Relaxed structures from a DFT study of these cases:
- W on Zn's site with added H near the interface of amorphous Al2O3 on amorphous InGaZn4O7
- W on Zn's site near the interface of amorphous Al2O3 on amorphous InGaZn4O7

They can include metastable forms and reference structures, such as a clean host or a free molecule. Learned potentials proposed many of the starting structures, and made any amorphous part.

A periodic cell (Al52Ga11HIn11O155WZn43, charge +4, net moment 1 μB), relaxed in r2SCAN:
274
Lattice="11 0 0 0 11 0 0 0 25.5228" pbc="T T T"
Zn 3.573 4.314 0.041
O 2.16 0.266 0.063
Zn 0.515 1.284 0.053
Al 3.575 1.317 0.082
Zn 2.458 6.767 0.071
O 5.507 3.855 0.157
O 8.538 7.737 0.201
Al 10.659 4.564 0.327
Zn 10.531 7.873 0.406
Zn 5.088 8.635 0.368
Ga 6.634 0.502 0.462
In 7.524 5.822 0.619
O 6.985 9.732 0.609
O 3.2 8.736 0.732
Zn 8.608 2.361 1.348
O 2.996 5.569 1.429
O 5.999 7.193 1.459
O 10.413 1.562 1.769
O 3.857 1.896 1.767
O 6.804 1.404 2.082
O 7.731 3.999 2.064
O 10.815 4.436 2.143
In 7.721 8.446 2.126
In 5.671 3.205 2.227
O 0.774 7.595 2.166
Zn 4.457 6.47 2.356
Zn 1.312 5.716 2.462
Zn 2.331 8.774 2.481
Zn 10.673 10.867 2.592
O 8.68 6.637 2.674
O 9.516 9.389 2.973
O 1.677 10.596 2.955
Ga 3.028 0.89 3.062
Zn 0.297 2.737 3.129
O 4.891 4.838 3.341
Zn 10.38 7.622 3.514
In 8.939 4.797 3.62
O 3.762 7.858 3.63
Zn 6.367 0.517 3.709
O 6.931 9.558 3.715
O 4.417 10.922 3.851
O 2.061 2.222 4.101
Zn 5.19 8.969 4.344
O 1.913 5.392 4.397
O 5.283 2.466 4.565
Ga 8.713 10.048 4.591
O 10.38 0.234 4.736
In 3.44 3.848 4.695
O 10.217 3.342 4.751
Zn 5.786 5.793 4.803
Zn 1.05 10.289 4.833
O 0.943 8.379 4.946
Zn 2.522 7.186 4.953
O 9.946 6.317 5.082
O 7.76 0.562 5.169
O 7.571 4.977 5.302
O 6.457 7.444 5.522
Zn 4.492 0.791 5.578
Zn 9.478 1.699 5.785
In 0.387 4.84 5.787
Ga 8.226 6.862 5.895
O 8.981 8.732 5.862
O 2.524 0.097 6.101
Zn 1.326 1.763 6.138
O 4.645 4.811 6.094
In 6.419 3.324 6.226
O 4.628 9.585 6.266
O 1.936 3.556 6.65
In 10.781 8.032 6.654
O 2.971 7.753 6.881
Zn 7.171 0.414 7.019
O 5.415 1.377 7.133
O 8.11 2.218 7.214
Zn 5.852 8.242 7.189
W 2.966 9.584 7.204
O 0.552 6.227 7.432
O 10.892 1.515 7.455
O 1.103 9.524 7.62
O 8.725 6.922 7.748
Zn 4.683 5.253 7.967
O 7.066 9.709 8.081
O 6.248 4.123 8.207
Zn 2.237 6.624 8.351
Ga 2.042 3.619 8.534
O 5.59 6.901 8.506
Zn 9.886 2.826 8.562
Zn 0.353 0.094 8.731
Zn 4.361 1.384 8.711
O 3.648 10.184 8.732
Zn 7.346 5.705 8.844
H 6.541 9.993 8.846
Zn 10.239 5.688 8.915
Zn 7.141 2.618 8.973
O 3.124 5.04 9.104
O 2.705 2.071 9.222
O 0.429 3.998 9.335
O 8.794 4.424 9.292
In 8.668 8.492 9.314
O 9.735 10.254 9.59
O 2.345 7.72 9.866
O 5.835 1.447 10.029
O 8.732 2.075 10.097
O 10.395 7.214 10.146
O 7.568 7.103 10.389
Zn 5.594 7.318 10.405
O 1.299 0.006 10.457
Ga 8.702 0.377 10.724
In 2.825 9.52 10.821
Ga 1.009 7.261 11.049
Zn 5.617 10.58 11.045
O 7.421 10.138 11.113
Ga 8.527 3.721 11.153
Zn 3.462 5.214 11.185
In 2.28 1.739 11.344
O 6.698 3.999 11.282
Zn 0.449 4.388 11.333
O 4.769 8.825 11.261
Ga 5.502 2.615 11.435
O 3.837 3.337 11.647
Zn 10.874 10.07 11.568
O 3.874 0.232 11.651
O 9.666 5.017 11.834
Zn 8.91 6.93 11.816
O 4.986 6.167 11.922
O 1.687 5.782 11.981
O 0.537 2.639 12.071
O 1.204 8.772 12.081
O 9.633 0.341 12.302
O 9.476 8.62 12.622
Zn 6.482 5.315 12.797
O 8.402 2.663 12.863
Zn 4.793 7.792 13.047
O 5.641 1.641 13.14
Zn 7.999 9.761 13.066
Ga 10.106 1.984 13.166
Al 4.151 0.552 13.39
O 2.857 1.654 13.541
O 8.015 6.251 13.609
Zn 9.709 5.31 13.832
Zn 0.004 8.515 13.785
Zn 4.183 3.317 13.876
O 3.045 7.542 13.886
Al 2.041 6.089 14.111
O 6.362 8.394 14.07
Ga 7.095 2.447 14.161
Zn 1.415 2.739 14.235
O 2.604 4.411 14.215
O 6.148 4.075 14.342
O 0.267 6.621 14.29
O 4.217 10.056 14.331
O 0.138 1.215 14.413
O 10.437 3.692 14.437
O 7.219 10.71 14.555
O 1.236 9.632 14.803
Al 7.598 7.396 14.949
Al 2.864 8.95 14.948
Al 5.811 9.791 15.249
Al 0.328 10.97 15.557
O 7.791 1.913 15.768
O 4.193 2.857 15.841
O 9.108 7.81 15.783
O 9.675 10.393 15.94
Al 8.116 0.2 15.993
Al 6.034 4.905 15.997
O 4.367 5.463 16.022
O 1.919 6.025 16.047
Al 2.97 4.254 16.142
Al 0.258 6.683 16.137
Al 10.684 3.73 16.166
O 6.739 6.503 16.152
O 1.408 3.201 16.273
O 5.312 0.135 16.535
O 3.221 8.456 16.571
O 10.16 5.402 16.652
O 6.507 8.966 16.679
O 7.442 4.215 16.932
Al 9.729 8.943 16.974
O 0.875 0.489 17.059
Al 4.729 1.733 17.06
O 0.353 8.203 17.071
O 9.778 2.837 17.303
Al 3.469 6.351 17.39
Al 7.895 2.53 17.546
Al 1.556 1.948 17.58
Al 8.622 5.348 17.619
O 7.714 0.12 17.737
Al 6.397 7.482 17.771
Al 1.97 8.641 17.828
O 3.064 4.592 17.927
O 3.228 1.503 17.976
Al 6.085 10.27 17.98
O 6.045 2.44 18.087
O 5.005 6.521 18.378
O 7.765 6.6 18.523
O 2.408 7.143 18.592
O 9.429 9.437 18.656
O 2.23 10.011 18.859
O 1.026 2.902 18.955
O 5.905 8.817 19.03
O 8.68 1.938 19.173
Al 10.136 3.052 19.17
O 9.158 4.583 19.161
O 5.1 0.168 19.314
Al 8.913 0.164 19.261
Al 3.326 0.327 19.284
Al 2.463 4.127 19.501
Al 5.683 3.094 19.684
O 6.413 4.686 20.032
Al 5.15 5.927 20.043
O 3.896 3.068 20.131
O 1.1 5.267 20.053
O 0.69 8.389 20.128
Al 9.96 8.508 20.058
Al 8.116 5.63 20.174
O 10.648 0.253 20.255
Al 1.982 6.933 20.306
Al 1.16 10.122 20.414
O 9.263 7.009 20.466
O 3.537 5.56 20.624
Al 4.998 8.639 20.551
O 7.73 10.768 20.564
O 2.415 0.414 20.802
Al 6.093 0.339 20.867
O 10.495 3.021 20.998
O 3.266 8.324 20.953
O 5.91 2.072 21.121
O 5.816 7.151 21.167
Al 0.524 4.376 21.432
O 5.262 9.977 21.65
Al 10.727 1.406 21.687
O 9.508 9.182 21.662
Al 4.283 2.601 21.849
O 8.318 5.553 22.04
O 2.124 3.777 22.076
O 1.785 6.615 22.129
Al 8.984 7.3 22.192
Al 8.373 10.463 22.236
O 0.931 10.046 22.361
O 9.213 1.1 22.53
Al 3.254 5.329 22.49
Al 2.337 0.297 22.581
Al 2.917 8.076 22.711
O 3.955 1.13 22.777
O 4.678 4.069 22.818
O 6.799 0.322 23.002
O 1.046 1.577 22.985
O 10.745 4.842 22.975
O 7.591 7.937 23.011
Al 5.931 7.226 23.066
O 4.161 6.846 23.163
Al 8.928 4.575 23.33
O 10.37 7.493 23.313
O 7.527 3.377 23.394
Al 10.58 9.31 23.371
Al 5.037 10.563 23.382
Al 7.876 1.658 23.527
O 3.23 9.838 23.497
Al 0.743 6.359 23.632
Al 1.628 3.24 23.771
O 8.93 9.941 23.915
Al 6.017 4.211 23.976
O 2.298 5.106 24.123
O 5.737 8.878 24.103
O 6.471 5.883 24.218
O 1.864 7.876 24.184
Al 7.676 8.876 24.561
O 2.981 2.691 24.777
Al 2.092 9.537 25.007
O 5.008 0.402 25.119
O 0.365 3.151 25.087
O 9.041 4.721 25.131
O 0.263 9.552 25.108
O 8.009 1.477 25.263
O 0.356 6.126 25.447

A periodic cell (Al52Ga11HIn11O155WZn43, charge +4, net moment 1 μB), relaxed in r2SCAN:
274
Lattice="11 0 0 0 11 0 0 0 25.5228" pbc="T T T"
O 2.161 0.295 0.002
Al 3.599 1.325 0.026
Zn 0.543 1.347 0.06
Zn 3.574 4.325 0.09
Zn 2.429 6.785 0.083
O 5.528 3.912 0.163
O 8.513 7.722 0.202
Zn 5.039 8.658 0.323
Al 10.648 4.605 0.35
Zn 10.488 7.904 0.441
Ga 6.632 0.503 0.469
In 7.488 5.801 0.613
O 6.946 9.726 0.557
O 3.156 8.749 0.749
Zn 8.618 2.324 1.356
O 2.932 5.576 1.436
O 5.952 7.192 1.377
O 10.434 1.587 1.742
O 3.954 1.84 1.696
O 7.77 3.993 2.044
O 6.855 1.369 2.083
In 7.619 8.453 2.091
In 5.729 3.195 2.227
O 10.78 4.465 2.161
Zn 4.434 6.476 2.301
O 0.708 7.612 2.353
Zn 1.276 5.733 2.524
Zn 2.302 8.782 2.529
Zn 10.655 10.851 2.494
O 8.544 6.638 2.732
O 9.42 9.449 2.783
O 1.647 10.619 2.915
Ga 3.035 0.903 2.99
Zn 0.328 2.728 3.127
O 4.887 4.867 3.273
Zn 10.137 7.631 3.482
In 8.973 4.773 3.619
O 3.747 7.829 3.587
O 6.843 9.587 3.659
Zn 6.267 0.628 3.782
O 2.134 2.317 3.845
O 4.346 10.942 3.889
O 5.44 2.517 4.367
O 1.941 5.297 4.399
Zn 5.168 8.928 4.351
Ga 8.629 10.08 4.458
In 3.49 3.753 4.579
O 10.27 0.189 4.666
O 10.193 3.276 4.731
Zn 5.729 5.779 4.772
Zn 0.985 10.429 4.802
Zn 2.611 7.028 4.921
O 10.12 6.191 5.039
O 7.72 0.545 5.152
O 7.571 5.06 5.247
O 9.088 8.487 5.331
O 1.378 8.567 5.33
O 6.309 7.456 5.517
Zn 4.317 0.491 5.718
Zn 9.486 1.64 5.81
In 0.433 4.677 5.783
Ga 8.09 6.879 5.793
O 4.622 4.708 6.037
O 2.333 0.035 6.178
In 6.402 3.276 6.161
O 4.365 9.461 6.224
In 10.681 7.789 6.559
O 1.888 3.445 6.711
O 2.976 7.39 6.911
Zn 7.136 0.401 7.04
O 5.345 1.44 6.963
W 2.603 9.21 6.988
Zn 1.572 1.55 7.063
O 8.058 2.208 7.16
Zn 5.786 8.412 7.222
O 0.536 6.041 7.487
O 10.743 1.387 7.609
O 8.752 7.042 7.602
O 0.723 9.268 7.657
O 7.127 9.684 7.817
Zn 4.756 5.345 7.866
O 6.361 4.252 8.08
Zn 2.159 6.559 8.49
O 5.631 6.967 8.482
Ga 2.168 3.667 8.559
O 3.052 9.634 8.612
Zn 4.539 1.162 8.697
Zn 10 2.775 8.737
Zn 0.129 10.802 8.745
Zn 7.426 5.764 8.782
O 2.734 1.924 8.898
Zn 7.236 2.751 8.916
Zn 10.325 5.649 9.032
H 4.922 10.567 9.047
O 3.264 5.011 9.096
In 8.33 8.648 9.122
O 8.865 4.419 9.282
O 0.583 3.886 9.497
O 9.558 10.192 9.747
O 5.938 1.717 9.977
O 2.479 7.423 10.116
O 8.77 2.1 10.173
O 10.482 7.135 10.244
O 7.587 7.141 10.335
Zn 5.55 7.327 10.382
O 1.225 10.924 10.382
Zn 5.521 10.556 10.583
In 2.781 9.453 10.799
Ga 8.589 0.422 10.86
In 2.255 1.671 11.037
Ga 8.527 3.728 11.198
Zn 3.474 5.225 11.189
Ga 1.032 7.166 11.207
O 6.721 4.072 11.34
O 4.735 8.841 11.275
O 7.246 10.296 11.291
Ga 5.479 2.701 11.421
O 3.728 3.271 11.527
Zn 0.489 4.312 11.482
Zn 10.753 9.955 11.507
O 3.732 0.271 11.671
Zn 8.988 6.975 11.709
O 9.701 5.003 11.847
O 4.984 6.181 11.933
O 1.171 8.767 12.099
O 0.743 2.551 12.184
O 1.705 5.704 12.179
O 9.705 0.357 12.316
O 9.429 8.621 12.682
Zn 6.493 5.367 12.815
O 8.496 2.685 12.904
Zn 4.748 7.839 13.017
O 5.695 1.664 13.076
Zn 7.816 9.63 13.062
Ga 10.186 1.944 13.177
Al 4.206 0.547 13.357
O 8.02 6.255 13.64
Zn 9.712 5.351 13.838
Zn 0.003 8.573 13.796
O 3.026 7.555 13.9
Zn 4.305 3.284 14.002
O 3.171 1.686 14.073
Ga 7.141 2.417 14.12
Al 2.056 6.074 14.068
O 6.34 8.379 14.08
Zn 1.551 2.691 14.176
O 6.183 4.058 14.32
O 2.761 4.434 14.312
O 0.279 6.681 14.338
O 4.232 10.029 14.316
O 10.59 3.782 14.383
O 0.148 1.294 14.54
O 7.198 10.697 14.584
O 1.248 9.668 14.829
Al 7.498 7.341 14.963
Al 2.866 8.964 14.951
Al 5.782 9.815 15.261
Al 0.329 10.977 15.605
O 7.83 1.913 15.762
O 8.894 7.751 15.945
O 9.678 10.34 15.916
Al 8.134 0.194 15.977
O 4.45 5.771 15.983
O 4.564 3.259 16.141
Al 10.761 3.731 16.113
Al 5.919 4.679 16.056
O 1.961 6.015 16.052
Al 2.937 4.35 16.194
O 6.543 6.419 16.161
Al 0.32 6.673 16.157
O 1.492 3.205 16.283
O 5.328 0.203 16.54
O 3.169 8.447 16.598
O 10.221 5.399 16.652
O 6.354 8.936 16.696
O 7.478 4.227 16.918
Al 9.67 8.917 16.991
O 0.837 0.492 17.129
Al 4.823 1.798 17.134
O 0.313 8.206 17.058
O 9.836 2.883 17.274
Al 3.469 6.527 17.4
Al 7.967 2.551 17.531
Al 1.573 1.95 17.58
Al 8.685 5.336 17.609
O 7.732 0.067 17.718
Al 6.379 7.513 17.829
O 3.261 1.534 17.934
O 3.121 4.727 17.929
Al 1.904 8.697 17.851
Al 6.081 10.29 17.984
O 6.161 2.429 18.169
O 4.975 6.609 18.443
O 7.771 6.589 18.461
O 2.354 7.197 18.606
O 9.447 9.449 18.667
O 1.084 2.944 18.942
O 2.236 10.055 18.873
O 8.758 1.93 19.121
O 5.971 8.86 19.082
Al 10.192 3.068 19.154
O 9.18 4.586 19.162
O 5.103 0.203 19.309
Al 8.934 0.165 19.253
Al 3.332 0.375 19.288
Al 2.504 4.193 19.492
Al 5.731 3.117 19.727
O 6.427 4.725 20.039
O 3.925 3.098 20.104
O 1.106 5.291 20.053
Al 5.144 5.947 20.075
O 0.693 8.426 20.141
Al 9.964 8.538 20.072
Al 8.129 5.635 20.165
O 10.659 0.267 20.268
Al 1.972 6.966 20.322
O 9.226 7.049 20.438
Al 1.165 10.159 20.434
O 3.53 5.572 20.629
Al 5.004 8.658 20.561
O 7.745 10.806 20.558
O 2.421 0.453 20.815
Al 6.106 0.363 20.877
O 10.527 3.029 20.98
O 3.27 8.336 20.956
O 5.904 2.093 21.154
O 5.813 7.17 21.182
Al 0.549 4.384 21.433
O 5.245 10.011 21.637
Al 10.732 1.424 21.698
O 9.509 9.2 21.668
Al 4.249 2.63 21.849
O 8.354 5.559 22.021
O 2.154 3.786 22.077
O 1.783 6.632 22.131
Al 8.98 7.313 22.183
Al 8.38 10.485 22.237
O 0.922 10.083 22.381
O 9.216 1.122 22.533
Al 3.253 5.349 22.507
Al 2.331 0.328 22.604
Al 2.923 8.094 22.718
O 3.943 1.161 22.793
O 4.679 4.093 22.81
O 6.805 0.331 22.974
O 1.041 1.616 22.999
O 10.765 4.842 22.977
O 7.592 7.948 23.001
Al 5.928 7.238 23.068
O 4.157 6.854 23.166
Al 8.936 4.59 23.333
O 10.37 7.501 23.299
O 7.531 3.395 23.386
Al 10.576 9.319 23.386
Al 5.039 10.57 23.37
Al 7.868 1.674 23.522
O 3.228 9.849 23.491
Al 0.742 6.378 23.641
Al 1.628 3.288 23.785
O 8.928 9.948 23.918
Al 6.017 4.226 23.965
O 2.282 5.133 24.127
O 5.718 8.879 24.066
O 6.486 5.893 24.184
O 1.861 7.894 24.178
Al 7.672 8.874 24.553
O 2.992 2.73 24.777
Al 2.078 9.551 25.008
O 5.025 0.398 25.079
O 0.382 3.208 25.109
O 9.047 4.757 25.122
O 0.253 9.543 25.133
O 7.996 1.484 25.249
O 0.345 6.179 25.477

A periodic cell (Al52Ga11HIn11O155WZn43, charge +4, net moment 1 μB), relaxed in r2SCAN:
274
Lattice="11 0 0 0 11 0 0 0 25.5228" pbc="T T T"
O 2.167 0.305 0.022
Zn 0.538 1.334 0.109
Al 3.591 1.349 0.07
Zn 3.555 4.35 0.063
O 5.509 3.908 0.19
Zn 2.365 6.837 0.188
O 8.536 7.743 0.204
Al 10.673 4.582 0.352
Zn 10.52 7.896 0.436
Zn 5.083 8.647 0.373
Ga 6.637 0.518 0.475
O 6.984 9.746 0.603
In 7.523 5.826 0.654
O 3.195 8.778 0.753
Zn 8.591 2.394 1.355
O 2.971 5.583 1.457
O 5.984 7.201 1.457
O 3.848 1.929 1.747
O 10.401 1.609 1.777
O 6.809 1.426 2.083
O 7.723 4.022 2.101
O 0.772 7.61 2.142
In 7.701 8.457 2.132
O 10.817 4.465 2.164
In 5.655 3.222 2.276
Zn 4.438 6.505 2.38
Zn 1.301 5.741 2.537
Zn 2.314 8.817 2.511
Zn 10.627 10.911 2.61
O 8.681 6.657 2.683
O 9.479 9.422 2.941
O 1.633 10.636 2.929
Ga 3.002 0.919 3.045
Zn 0.291 2.768 3.155
O 4.871 4.885 3.363
Zn 10.363 7.658 3.531
Zn 6.352 0.517 3.701
In 8.911 4.827 3.674
O 3.721 7.876 3.652
O 6.89 9.548 3.711
O 4.411 10.938 3.764
O 2.065 2.296 4.028
O 1.904 5.425 4.446
Zn 5.155 8.978 4.404
O 5.273 2.494 4.502
Ga 8.661 10.059 4.584
O 10.328 0.238 4.73
In 3.416 3.86 4.677
O 10.191 3.343 4.772
Zn 0.978 10.239 4.817
Zn 5.711 5.84 4.87
O 0.834 8.33 4.879
Zn 2.495 7.256 5.028
O 9.91 6.259 5.113
O 7.699 0.547 5.192
O 7.505 5.02 5.317
Zn 4.471 0.759 5.524
O 6.364 7.487 5.598
O 8.977 8.675 5.748
Zn 9.431 1.672 5.824
In 0.371 4.823 5.801
O 2.454 0.116 5.888
Ga 8.151 6.903 5.917
O 4.594 4.778 6.117
In 6.37 3.317 6.229
O 4.54 9.711 6.247
Zn 1.337 1.699 6.264
O 1.885 3.523 6.675
In 10.732 7.965 6.663
O 2.867 7.873 6.904
Zn 7.1 0.371 7.091
O 5.342 1.452 7.067
O 8.043 2.216 7.191
Zn 5.814 8.445 7.284
W 2.904 9.765 7.264
O 10.822 1.51 7.475
O 0.545 6.161 7.454
O 0.956 9.43 7.563
O 8.756 7.01 7.748
Zn 4.703 5.309 7.97
H 2.201 0.166 8.061
O 6.962 9.784 8.13
O 6.267 4.172 8.205
Zn 2.241 6.71 8.331
O 5.62 6.936 8.487
Zn 9.935 2.83 8.617
Ga 2.058 3.663 8.554
Zn 0.378 0.008 8.696
Zn 4.367 1.401 8.678
Zn 7.38 5.751 8.822
O 3.87 9.982 8.774
Zn 7.178 2.659 8.95
Zn 10.246 5.734 8.967
O 3.128 5.089 9.095
In 8.364 8.699 9.237
O 2.781 2.165 9.288
O 8.816 4.437 9.281
O 0.454 3.99 9.388
O 9.751 10.231 9.624
O 2.436 7.659 9.939
O 5.865 1.477 9.976
O 8.754 2.089 10.11
O 10.477 7.172 10.24
O 7.595 7.133 10.375
Zn 5.593 7.308 10.381
O 1.327 10.984 10.469
Ga 8.743 0.39 10.745
Zn 5.664 10.52 10.676
In 2.876 9.52 10.795
Zn 3.521 5.2 11.144
Ga 1.082 7.241 11.097
O 7.456 10.16 11.149
Ga 8.545 3.724 11.154
In 2.315 1.704 11.34
O 6.72 3.978 11.306
O 4.827 8.831 11.266
Ga 5.524 2.582 11.419
Zn 0.474 4.383 11.36
Zn 10.873 9.989 11.5
O 3.955 0.242 11.578
O 3.879 3.34 11.699
Zn 9.007 6.973 11.728
O 9.688 5.004 11.84
O 5.015 6.167 11.927
O 0.621 2.65 12.141
O 1.749 5.759 12.059
O 1.264 8.768 12.115
O 9.725 0.343 12.289
O 9.506 8.619 12.68
Zn 6.514 5.309 12.79
O 8.449 2.654 12.873
Zn 4.844 7.827 13.011
Zn 7.963 9.717 13.048
O 5.672 1.644 13.145
Ga 10.15 1.959 13.162
Al 4.216 0.502 13.318
O 2.901 1.584 13.543
O 8.031 6.246 13.611
Zn 9.719 5.325 13.82
Zn 0.067 8.545 13.785
Zn 4.209 3.255 13.857
O 3.119 7.507 13.919
Al 2.065 6.07 13.983
Ga 7.132 2.428 14.147
O 6.415 8.424 14.06
Zn 1.46 2.713 14.202
O 2.657 4.41 14.239
O 0.328 6.635 14.315
O 4.26 10.037 14.331
O 10.484 3.732 14.434
O 6.18 4.063 14.371
O 0.133 1.249 14.49
O 7.258 10.738 14.562
O 1.3 9.636 14.849
Al 7.604 7.382 14.937
Al 2.918 8.927 14.956
Al 5.857 9.817 15.245
Al 0.367 10.967 15.588
O 7.848 1.931 15.769
O 4.181 2.859 15.847
O 9.064 7.757 15.858
O 9.713 10.361 15.94
Al 8.176 0.213 15.983
Al 6.118 4.862 16.012
Al 2.945 4.253 16.105
O 2 6.001 16.083
O 6.636 6.528 16.111
Al 0.343 6.664 16.144
Al 10.714 3.72 16.153
O 4.418 5.365 16.206
O 1.433 3.193 16.284
O 5.332 0.148 16.542
O 3.239 8.383 16.596
O 10.248 5.397 16.684
O 6.515 8.983 16.686
O 7.54 4.25 16.929
Al 9.734 8.918 16.981
O 0.887 0.494 17.104
Al 4.749 1.742 17.053
O 0.372 8.197 17.065
O 9.832 2.842 17.326
Al 3.45 6.47 17.365
Al 7.942 2.54 17.534
Al 1.586 1.956 17.602
Al 8.714 5.378 17.639
O 7.75 0.146 17.729
Al 6.394 7.501 17.766
Al 1.96 8.661 17.849
O 3.03 4.607 17.942
O 3.259 1.516 17.99
Al 6.12 10.293 17.982
O 6.075 2.49 18.053
O 4.981 6.566 18.401
O 7.774 6.609 18.486
O 2.384 7.155 18.609
O 9.453 9.457 18.654
O 2.276 10.023 18.865
O 1.093 2.949 18.977
O 5.927 8.84 19.034
O 8.689 1.969 19.179
Al 10.158 3.076 19.18
O 9.202 4.618 19.186
O 5.148 0.206 19.322
Al 8.939 0.19 19.259
Al 3.371 0.34 19.298
Al 2.517 4.145 19.644
Al 5.75 3.097 19.679
O 6.439 4.708 20.018
Al 5.167 5.942 20.049
O 3.965 3.073 20.136
O 1.107 5.304 20.06
O 0.701 8.424 20.127
Al 9.968 8.544 20.065
O 10.672 0.286 20.246
Al 8.125 5.653 20.18
Al 1.974 6.971 20.323
Al 1.18 10.154 20.422
O 9.244 7.053 20.455
O 3.555 5.546 20.619
Al 5.02 8.645 20.552
O 7.766 10.779 20.563
O 2.442 0.433 20.803
Al 6.134 0.346 20.89
O 10.52 3.033 20.989
O 3.287 8.326 20.957
O 5.982 2.09 21.122
O 5.842 7.158 21.164
Al 0.508 4.414 21.437
O 5.282 9.983 21.648
Al 10.75 1.425 21.697
O 9.536 9.208 21.67
Al 4.367 2.607 21.858
O 2.129 3.815 22.027
O 8.345 5.572 22.039
O 1.804 6.638 22.132
Al 9.001 7.322 22.195
Al 8.399 10.481 22.246
O 0.939 10.089 22.362
O 9.233 1.123 22.537
Al 3.268 5.341 22.504
Al 2.36 0.326 22.587
Al 2.948 8.082 22.727
O 3.996 1.138 22.758
O 4.703 4.083 22.821
O 6.819 0.337 22.984
O 1.079 1.619 22.965
O 10.745 4.855 22.984
O 7.607 7.963 23.006
O 4.19 6.843 23.148
Al 5.955 7.235 23.073
O 10.398 7.508 23.299
O 7.531 3.397 23.408
Al 8.923 4.605 23.359
Al 10.599 9.327 23.382
Al 5.053 10.567 23.385
Al 7.889 1.677 23.533
O 3.244 9.853 23.491
Al 0.769 6.373 23.646
Al 1.648 3.271 23.76
O 8.944 9.955 23.922
Al 6.022 4.232 24.008
O 2.292 5.109 24.107
O 5.742 8.884 24.103
O 6.51 5.898 24.216
O 1.9 7.881 24.198
Al 7.687 8.889 24.57
O 3.023 2.723 24.742
Al 2.103 9.562 25.01
O 5.021 0.423 25.108
O 0.4 3.182 25.097
O 0.279 9.552 25.107
O 9.049 4.724 25.16
O 8.01 1.492 25.265
O 0.351 6.146 25.443
